DFT results

1. YScIrZn, film with its surfaces parallel to the (110) planes, about 10 Å thick, with Zr for the outermost Sc: optB88-vdW mean density of states in a window of roughly ±0.2 eV centred on E<sub>F</sub> 0.713 states/eV per atom